First-principles data

[the study of a defect (r²SCAN+rVV10, against HSE06's band edges)] P2Te3 (P21/c), interstitial H: energy of formation of the defect with the Fermi energy at the gap centre, in the growth limit that favours it = 1.13 eV
[r²SCAN] AlGaSmLaO6(0 1 2) slab (Pc): surface energy = 1.49 J/m²
[r²SCAN] LiSrYbAlSbSe2 (R-3m): calculated energy gap = 0.23 eV
[r²SCAN] FeCoPt2 (P4/mmm): E_f = -0.29 eV/atom
[r²SCAN] LiCsB2C14 (Pmm2): magnetic moment = 0.00 μB/atom
[r²SCAN] TaSr2LiO5(1 1 0) slab (Imma): surface energy = 1.03 J/m²
[HSE06] Sr3Li2GeSe2 (P-3m1): calculated Eg (direct) = 0.38 eV, calculated band gap with SOC = 0.00 eV
[r²SCAN] Ni2Lu2I (P63/mmc): compression modulus = 58 GPa